Within r2SCAN, TaTiSi4 (space group F222) (+4.5% uniaxial deformation along [100]) is found to have an electronic density of states near the Fermi level (within about 0.2 eV) of 0.244 states/eV per atom, a total energy per atom referenced to zero strain of 29.34 meV/atom and a σ (uniaxial, tension positive) of 13.90 GPa. SnHgN2 (space group R3m) (+1.2% uniaxial deformation along [11-20]) was studied in PBEsol, where its a-axis length equals 3.562 Å, its c equals 17.62 Å, its calculated density equals 8.853 g cm⁻³, its nearest-neighbor distance averaged over all atoms equals 2.106 Å, its shortest bond length from N to its first coordination sphere equals 2.023 Å and its first-shell N bond distance (max.) equals 2.372 Å.